First-principles data

r²SCAN+rVV10 predicts that the initially bare monoclinic WO3 (001) surface at a HF coverage of 2.8 nm⁻² (in-plane supercell area: 1.08 nm2) (remark: from a provisional projection) has a mean F-W ICOHP for added F bonded to 1 W of -5.63 eV and a ⟨ICOBI⟩(F–W), added F, CN_W = 1 of 0.63.